Relaxed structures from a DFT study of interstitial Ag near the interface of amorphous Al2O3 on amorphous InGa3Zn2O8

They can include metastable forms and reference structures, such as a clean host or a free molecule. Learned potentials proposed many of the starting structures, and made any amorphous part.

A periodic cell (AgAl104Ga60In20O316Zn40, charge +2, net moment 1 μB), relaxed in HSE06:
541
Lattice="11 11 0 -11 11 0 0 0 25.3497" pbc="T T T"
Ga -2.61 14.829 0.08
Ga -2.645 3.924 0.207
O 7.88 9.347 0.17
O -3.18 9.371 0.218
O 0.26 9.979 0.262
In 2.506 14.869 0.323
O 0.36 20.983 0.267
In 2.514 3.909 0.378
Zn -3.709 11.248 0.589
Zn 7.309 11.241 0.556
Zn 3.594 11.709 0.648
O -1.77 16.479 0.571
O -5.413 7.18 0.672
Zn -7.364 11.728 0.665
Ga -1.35 20.202 0.84
O 6.196 7.024 0.871
Ga -1.454 9.138 0.938
Ga -5.446 16.153 0.941
Ga 5.525 16.223 0.944
O 3.723 5.526 0.994
Ga 3.189 7.303 1.015
Ga 3.502 18.333 0.96
O -2.112 5.502 1.136
O 3.671 16.448 1.103
In -0.11 6.199 1.222
O 1.396 7.757 1.197
O -5.244 14.167 1.186
O 5.798 14.193 1.178
In 0.153 17.24 1.19
O 1.591 18.803 1.188
O -2.003 2.884 1.594
O 2.969 13.321 1.649
O 0.349 1.037 1.738
Zn -0.065 2.923 1.667
O 3.264 10.136 1.718
O 0.239 12.105 1.7
O -8.023 13.344 1.663
Zn -0.221 13.995 1.68
O -2.178 14.143 1.738
O -7.663 10.188 1.757
Ag -2.854 17.763 1.76
Zn -9.505 9.777 1.888
Zn 1.402 9.821 1.864
O -2.042 10.537 2.166
O 8.99 10.512 2.151
O -4.747 11.365 2.221
O 6.248 11.367 2.175
O -1.039 18.822 2.238
O 0.743 4.53 2.342
O -1.168 7.814 2.323
O 0.674 15.551 2.379
O 3.972 7.778 2.647
Ga -4.95 13.11 2.637
Ga 6.041 13.122 2.602
O -5.033 5.527 2.782
Zn -2.733 6.423 2.777
O -7.064 7.839 2.751
O -5.068 16.394 2.824
O -3.782 8.008 3.105
Ga -0.734 11.41 3.12
Ga 10.277 11.425 3.119
Zn -2.32 3.697 3.267
Ga 5.606 7.193 3.252
O 7.294 7.981 3.321
Zn -2.709 15.026 3.32
Ga -5.406 7.297 3.351
Ga 3.861 9.948 3.422
Ga -8.194 13.029 3.439
Ga 2.813 13.058 3.431
Ga -7.14 9.905 3.476
In -3.722 10.01 3.48
In 7.292 10.101 3.463
O 0.371 9.869 3.57
O 0.389 20.88 3.584
O 4.647 13.556 3.843
O 0.933 6.758 3.89
Ga -0.311 8.11 3.942
O -6.366 13.507 3.869
O 7.284 13.454 3.912
Zn 4.752 15.591 3.903
Ga -0.235 19.139 3.893
O -3.742 13.488 3.975
Zn -6.263 15.524 4.007
O 0.949 17.776 3.957
Ga 1.249 4.849 4.095
O -8.161 11.376 4.142
O 2.854 11.39 4.107
Ga 1.248 15.844 4.096
Zn 2.78 7.171 4.241
O -0.996 1.867 4.284
O -2.327 5.251 4.311
O 5.432 9.775 4.335
O -0.986 12.762 4.347
Zn 2.823 18.156 4.308
O -5.587 9.757 4.422
O 1.784 3.003 4.564
O 1.751 13.975 4.565
O 3.093 5.28 4.688
O 3.081 16.222 4.666
O -2.567 16.254 4.708
Zn -2.785 18.087 4.784
O 2.997 8.935 4.928
O -8.059 8.943 5.027
O -2.442 10.653 4.996
O 8.627 10.719 4.953
O 5.241 7.226 5.109
Zn 1.603 10.347 5.095
Zn -9.404 10.368 5.145
O -5.91 7.211 5.168
Ga -2.708 12.512 5.209
Ga 8.291 12.558 5.207
O -1.261 19.039 5.433
O -0.976 8.03 5.622
Ga -5.614 13.383 5.605
Ga 5.455 13.46 5.557
O 5.888 15.262 5.616
O -5.22 15.186 5.733
O 0.514 4.696 5.838
O 0.482 15.667 5.82
Zn -0.33 2.923 5.897
Ga 4.635 8.85 5.913
Zn -0.3 13.852 5.855
Ga -6.414 8.845 5.994
O -4.388 12.144 6.128
O 6.623 12.158 6.085
In -3.215 4.991 6.213
Zn 4.724 5.913 6.392
Zn 4.78 16.843 6.434
O -2.27 2.86 6.517
In 2.42 14.849 6.519
In 2.406 3.833 6.55
Zn -0.266 6.35 6.591
O -2.23 13.758 6.574
In -3.349 15.703 6.626
In -1.927 9.534 6.721
In 9.163 9.691 6.739
O 0.619 10.29 6.693
O 4.026 13.437 6.729
O 0.492 21.234 6.677
O -7.042 13.372 6.778
Zn -0.252 17.185 6.768
O 4.531 10.436 6.932
O -6.492 10.428 7.017
O -3.95 9.145 7.244
O 7.122 9.197 7.188
Ga -4.718 10.796 7.377
Ga 6.287 10.82 7.356
O 1.329 18.04 7.423
O 0.93 2.428 7.46
O -1.827 5.723 7.467
O 1.335 7.067 7.454
O 0.945 13.481 7.471
O -1.868 16.762 7.572
O 3.598 5.084 7.747
O -4.717 5.997 7.671
O 4.217 8.043 7.714
O 3.586 16.075 7.737
O -4.78 17.06 7.651
O -6.82 8.039 7.813
Ga 0.857 8.754 7.779
Zn -9.562 11.534 7.838
Zn 1.483 11.611 7.769
Ga 0.848 19.709 7.798
O -2.144 11.184 8.138
O 8.906 11.28 8.162
Ga 4.429 12.922 8.439
O -0.913 19.701 8.383
O -0.882 8.807 8.463
Ga -6.569 12.897 8.486
In 8.039 13.23 8.515
Ga 3.849 9.777 8.607
In -2.957 13.111 8.551
Zn 2.839 6.713 8.721
Ga -7.157 9.779 8.703
O -4.894 12.121 8.726
O 6.122 12.174 8.672
Zn 2.877 17.67 8.722
In -4.844 7.81 8.805
In 6.162 7.84 8.779
O -3.91 14.972 8.754
O 2.048 9.486 8.927
O -9.012 9.581 8.871
O -7.856 11.72 8.936
O 3.151 11.713 8.854
Ga -5.658 15.845 8.894
Ga 5.456 15.822 8.979
O -3.873 3.995 9.1
Ga 0.373 2.746 9.236
Zn -2.221 5.143 9.249
Ga 0.356 13.732 9.247
Zn -2.175 16.089 9.344
O -1.345 3.224 9.551
O 5.475 9.722 9.566
O -1.377 14.209 9.569
O 4.474 14.292 9.647
O 0.262 0.887 9.745
O -5.543 9.665 9.666
O 0.257 11.867 9.712
O -6.498 14.295 9.672
Ga -1.395 10.918 9.836
O 1.614 3.949 9.858
Ga -1.494 7.898 9.928
Ga 9.58 11.014 9.897
O 1.584 14.957 9.865
Ga -1.538 18.899 9.896
O -6.15 6.283 9.985
O 4.833 6.305 9.962
O -3.215 7.298 9.97
O -3.251 18.303 9.977
O -0.929 6.228 10.379
Zn 1.953 11.035 10.359
Zn -9.061 11.083 10.421
O -0.958 17.251 10.441
O 2.1 6.91 10.648
Zn -4.727 11.2 10.599
Zn 6.266 11.263 10.553
O -2.784 12.006 10.587
O 8.186 12.06 10.606
O 2.065 17.922 10.604
Ga 3.072 14.347 10.836
Ga 3.083 3.344 10.852
O -1.197 9.456 11.005
O -1.218 20.472 10.954
In 0.732 5.401 11.221
In 0.726 16.397 11.223
O -8.016 9.783 11.325
O 3.002 9.79 11.346
O 2.439 12.741 11.499
O -8.544 12.752 11.55
In -1.84 2.645 11.706
In -1.833 13.571 11.733
Zn -3.151 6.326 11.761
Ga 4.43 6.361 11.77
Zn -3.165 17.317 11.766
Ga 4.458 17.355 11.794
Ga 2.202 8.282 11.912
Ga 2.197 19.266 11.891
O 3.566 15.659 12.046
O -0.013 3.571 12.082
O 3.571 4.66 12.054
O -5.681 11.996 12.094
O 5.325 12.024 12.071
O -0.026 14.544 12.082
O -2.837 15.433 12.119
O -2.818 4.469 12.16
O -4.914 6.924 12.424
O 6.068 6.91 12.417
Zn 3.699 11.132 12.546
Zn -7.312 11.105 12.572
O -0.701 1.076 12.801
Ga 1.081 1.528 12.824
O -0.689 12.042 12.83
Ga 1.088 12.522 12.801
Ga -1.143 20.088 12.817
Ga -1.13 9.098 12.873
O 3.498 7.461 12.99
O -2.491 7.848 12.982
O 0.642 8.331 13.012
O 3.488 18.457 12.982
O -2.511 18.852 12.953
O 0.623 19.309 12.972
O 0.684 5.658 13.319
O 0.693 16.63 13.308
Ga -4.802 12.84 13.433
Ga 6.203 12.857 13.417
Ga 6.733 8.244 13.544
O -9.033 11.033 13.526
O 1.995 11.051 13.515
Ga -4.246 8.246 13.567
O -2.956 13.092 13.626
O 8.044 13.111 13.629
O -4.995 14.649 13.7
O 6 14.662 13.7
O -4.423 10.038 13.808
O 6.563 10.035 13.789
Zn -6.867 15.13 13.787
Al -3.172 15.085 13.83
Zn 4.125 15.13 13.783
Al -3.172 4.098 13.85
Al 0.158 4.077 13.855
Al 0.159 15.053 13.854
O 1.384 13.785 14.041
O 1.37 2.799 14.052
Al 0.735 7.074 14.302
Al 0.728 18.058 14.268
O 9.718 10.028 14.392
O -1.269 10.02 14.46
O -1.459 4.04 14.602
Ga -1.537 11.931 14.6
Ga 9.452 11.955 14.568
O -1.463 15.026 14.594
O -3.493 5.61 14.812
Al -7.243 7.506 14.839
Al 3.768 7.498 14.825
O -3.488 16.599 14.803
O 4.228 5.707 15.027
O 4.217 16.709 15.019
O -5.209 7.617 15.108
O 5.801 7.611 15.106
O -7.599 9.309 15.097
O 3.419 9.303 15.093
Al 2.053 10.471 15.148
O -5.465 12.355 15.141
O 5.541 12.36 15.126
Al -8.975 10.466 15.174
O 2.125 6.822 15.296
O -0.639 7.288 15.346
Al -4.503 10.84 15.345
Al 6.501 10.843 15.323
O 2.105 17.819 15.279
O -0.661 18.278 15.291
O 3.327 3.436 15.522
O 3.325 14.435 15.52
Al -5.112 5.8 15.642
Al -5.102 16.787 15.641
Al -2.202 6.498 15.733
Al -2.206 17.486 15.737
Al 1.506 2.524 15.825
Al 1.519 13.511 15.817
O -0.439 1.917 15.873
O 0.857 4.307 15.886
Al 2.563 5.138 15.868
O -2.91 11.378 15.926
O 8.098 11.37 15.909
O -0.421 12.913 15.879
O 0.846 15.294 15.87
Al 2.552 16.137 15.853
Al -1.029 19.992 15.865
Al -1.007 8.996 15.966
O 0.732 9.652 16.036
O -8.691 11.96 16.049
O 2.342 11.953 16.05
O -2.695 8.218 16.098
O -2.686 19.218 16.101
O 0.676 20.648 16.053
Al -6.173 13.699 16.18
Al 4.837 13.708 16.168
Al -1.138 3.576 16.382
Al -1.125 14.573 16.383
O -5.227 9.8 16.543
O 5.791 9.804 16.53
O -5.136 15.126 16.503
O 5.861 15.137 16.494
Al -4.362 8.217 16.75
Al 6.638 8.215 16.744
Al -6.896 9.357 16.75
Al 4.125 9.356 16.731
O -1.944 5.195 16.938
O -1.936 16.19 16.947
O -2.837 2.881 16.957
O -6.909 7.639 16.989
O 4.128 7.648 17.025
O -2.819 13.881 16.962
O -4.255 6.381 17.191
O -4.237 17.372 17.187
Al -3.611 4.435 17.361
Al -3.606 15.422 17.367
Al -2.941 12.222 17.486
Al 8.064 12.217 17.47
O 2.67 5.31 17.613
O -8.081 10.189 17.622
O 2.983 10.199 17.649
O 2.642 16.309 17.595
O -6.627 12.932 17.661
O 4.411 12.95 17.662
O 1.63 2.584 17.769
Al 1.229 9.629 17.762
O 1.643 13.574 17.762
Al 1.17 20.613 17.796
Al -8.258 12.018 17.908
Al 2.788 12.03 17.904
O -0.711 9.132 18.091
Al 2.939 17.976 18.137
O -0.587 3.489 18.196
Al 2.955 6.981 18.152
O 1.5 7.969 18.241
O -0.57 14.488 18.211
O -0.697 20.118 18.203
Al 1.296 4.347 18.342
O -4.37 11.639 18.342
O 6.642 11.619 18.341
Al 1.288 15.344 18.343
O 1.484 18.951 18.268
Al 0.014 1.824 18.531
O -4.048 8.541 18.475
O 6.935 8.539 18.471
O -1.519 11.838 18.467
O 9.453 11.831 18.492
Al 0.041 12.815 18.525
O 0.233 5.741 18.613
O -10.018 11.236 18.575
O 1.013 11.217 18.579
O 0.224 16.734 18.66
Al -1.43 5.074 18.949
Al -3.636 6.844 18.933
Al -3.657 17.842 18.936
Al -0.143 7.451 18.954
Al -1.434 16.069 18.973
Al -0.16 18.448 19.011
O -3.383 4.794 19.083
O -1.892 6.879 19.078
O -3.405 15.758 19.099
O -1.918 17.857 19.107
Al -5.805 12.54 19.199
Al 5.245 12.565 19.205
Al -1.424 10.274 19.326
Al -4.529 10.058 19.391
Al 6.488 10.073 19.38
Al 9.558 10.273 19.37
O -6.205 9.359 19.579
O 4.849 9.361 19.697
O -7.541 11.92 19.665
O 3.51 11.945 19.663
O 3.615 17.789 19.735
O 3.567 6.812 19.781
O 2.033 15.243 20.041
O 2.009 4.259 20.069
O -4.902 6.459 20.114
O 6.068 6.451 20.112
O 6.086 13.918 20.113
O 0.573 1.929 20.24
O -2.922 10.137 20.201
O 8.057 10.058 20.241
O 0.598 12.908 20.239
O -5.023 13.906 20.152
Al -9.907 11.184 20.465
Al 1.112 11.155 20.464
Al -4.785 15.697 20.504
Al 6.268 15.71 20.51
Al -5.983 7.852 20.583
O -8.83 9.745 20.573
O 2.238 9.747 20.616
O -5.234 11.435 20.605
O 5.819 11.478 20.639
O -1.123 4.723 20.683
O 0.283 7.525 20.676
Al 5.014 7.841 20.664
Al -7.141 10.441 20.657
Al 3.903 10.503 20.68
O -1.149 15.73 20.733
O 0.25 18.482 20.74
Al 3.03 5.523 20.83
O -0.44 10.338 20.755
Al 3.091 16.495 20.783
O -0.465 21.384 20.792
Al 1.403 3.057 21.237
Al 1.473 14.026 21.217
O 4.502 15.59 21.367
O 4.475 4.686 21.47
Al 0.126 5.857 21.525
Al 1.821 8.159 21.538
O -4.654 8.68 21.525
Al -4.389 12.759 21.463
Al 6.687 12.84 21.456
Al 1.827 19.159 21.52
Al 0.225 16.777 21.56
O 6.339 8.579 21.698
O -7.291 8.261 21.832
O -2.697 13.271 21.831
O 1.878 6.264 21.927
O 3.694 8.131 21.927
Al 7.739 9.535 21.905
Al -3.282 9.627 21.859
O 1.976 17.284 21.876
O -3.706 4.863 22.026
O 8.362 13.33 21.971
Al -2.142 15.014 21.998
O -3.738 15.848 22.008
Al -2.029 4.194 22.136
O 2.843 13.414 22.198
O -8.21 13.474 22.23
O -9.88 11.438 22.265
O 1.121 11.412 22.26
O 0.509 3.998 22.391
O 0.65 15.017 22.36
O 4.014 10.905 22.511
O -6.991 10.952 22.474
Al -0.276 10.214 22.572
Al -6.77 14.391 22.65
Al 4.257 14.375 22.627
Al -0.249 21.202 22.585
O -1.813 9.1 22.704
O -1.746 20.031 22.698
O -1.096 6.069 22.787
O -3.806 11.147 22.823
O -5.288 13.443 22.842
O 5.737 13.43 22.832
O 7.235 11.053 22.885
O 0.898 8.856 23.034
Al 2.583 11.838 23.031
Al -8.411 11.855 23.019
O -0.798 16.962 23.01
O 0.958 19.872 23.03
Al -4.338 5.769 23.416
O -5.896 6.419 23.363
Al -6.696 7.929 23.429
Al -2.417 12.466 23.431
Al -4.291 16.753 23.431
Al -1.677 7.512 23.525
Al 4.272 7.96 23.542
Al -5.521 10.804 23.475
Al 5.496 10.794 23.506
Al 8.543 12.347 23.46
Al -1.512 18.454 23.538
O 5.223 6.538 23.726
O -1.7 14.599 23.737
O -0.953 11.539 23.828
O -1.671 3.798 23.936
O 10.059 11.493 23.876
O -3.212 18.084 23.898
O -3.342 7.122 24.003
Al 0.013 15.257 23.965
Al 0.086 4.032 24.057
O -5.521 9.151 24.097
O 5.448 9.16 24.233
O -6.884 14.473 24.411
O 4.127 14.457 24.385
O -7.995 8.048 24.614
O 2.917 8.061 24.675
O -8.797 11.64 24.687
O 2.126 11.721 24.694
Al -5.218 13.606 24.744
Al 5.79 13.611 24.74
O -4.317 4.587 24.804
Al 1.057 8.459 24.78
O 7.596 12.925 24.849
O -4.291 15.524 24.778
Al 1.206 19.465 24.769
Al 6.725 8.12 24.903
O -5.72 11.832 24.916
O 5.238 11.843 24.916
O -3.371 12.95 24.87
O 0.968 5.209 25.019
O -0.702 7.77 24.99
Al -4.359 8.18 25.025
O 1.103 16.249 24.958
O -0.576 18.827 24.988
O 0.587 2.66 25.067
O 0.428 13.786 25.072
Al 0.483 0.82 25.208
Al 0.396 11.907 25.188
